orthorhombic Ba1 Cu2 Pb1 Te4 in Imma / r2SCAN / E<sub>form</sub> -0.6 eV per atom
(100)-oriented orthorhombic Al1 V5 surface in Cmmm, 8.6 Å thick layer / HSE12s / computed band-gap energy 0.0 eV
tetragonal Ge2 La2 Sn1 in P4/mbm, neutral Sn<sub>Ge</sub>, 30 atoms per supercell / HSE06 / D(E) averaged from about 0.4 eV below to about 0.4 eV above E<sub>F</sub> 0.353 states/eV per atom
monoclinic Br2 Cl1 Cs4 H1 in P2/m, I<sub>Br</sub> (site 2 of 2), 1/8 substitution / DD-r²SCANH / computed maximum bandgap in the neighbourhood of the Fermi energy 6.019 eV / computed highest occupied to lowest unoccupied eigenvalue gap 6.019 eV
monoclinic N5 Nb3 Ta1 V1 in Cm / r2SCAN / computed band-gap energy 0.0 eV
B1 ScS, Cr<sub>Sc</sub>, 1/16 substitution / PBEsol (remark: doubtful: two programs disagree under PBEsol) / D(E) averaged from about 0.4 eV below to about 0.4 eV above E<sub>F</sub> 0.543 states/eV per atom / total magnetization of the cell 4.029 μB / highest spin moment of any atom 3.635 μB
In5Al2Sb7 in Imm2 / r2SCAN / lattice parameter along the a axis 4.557 Å / length of lattice vector b 31.88 Å / c-axis lattice parameter 6.440 Å
tetragonal Mg2 Pt9 Zr1 in P4/mmm, neutral V<sub>Mg</sub>, 24-atom cell, μ<sub>i</sub> = μ<sub>i</sub>(pure element) / PBEsol / formation energy E<sub>f</sub> 3.5 eV
monoclinic C1 Cr1 N4 Ti4 in C2/m, neutral V<sub>N</sub> (next to 1 Cr and 5 Ti), 30-atom cell, μ<sub>i</sub> = μ<sub>i</sub>(pure element) / PBEsol (remark: not the ground state) / formation energy E<sub>f</sub> 2.3 eV
monoclinic As4 Sc5 Se1 in C2/m, Sb<sub>As</sub> (site 2 of 2), 1/12 substitution / PBEsol / D(E) averaged from about 0.4 eV below to about 0.4 eV above E<sub>F</sub> 0.237 states/eV per atom
scheelite-type BaMoO4 in I41/a, Ga substituting for Mo, 25% Ga / r2SCAN / computed maximum bandgap in the neighbourhood of the Fermi energy 2.941 eV / computed highest occupied to lowest unoccupied eigenvalue gap 0.252 eV [expt.: undoped BaMoO4 (scheelite, I41/a): optical gap = 4.5 eV (powder, ball-milled 5 h at 500 rpm, crystallite size 24 nm, UV-Vis absorption)]
ilmenite NiTiO3 in R-3, Mo substituting for Ti, 25% Mo / PBEsol+DMFT (remark: not the ground state) / largest lasting magnetic moment of any d shell in the paramagnetic regime 1.864 μB / largest instantaneous d-electron local moment 2.093 μB
cubic Ba6 O8 Zr1 in Fm-3m / PBEsol / V/N 20 Å3/atom
B2 NiAl, Ag<sub>Al</sub>, 1/16 substitution / PBEsol / energy of substitution 1.7 eV
In2B2As3Sb in P1 / MS2 / reflectance at 589 nm 38.43 % / refractive index at a wavelength of 589 nm 4.054 / extinction coefficient k at 589 nm 0.891 / refractive index at a wavelength of 193 nm 1.281 / extinction coefficient k at 193 nm 2.535
tetragonal Ag2 In1 Sr2 in P4/mbm / HISS / D(E) averaged from about 0.2 eV below to about 0.2 eV above E<sub>F</sub> 0.426 states/eV per atom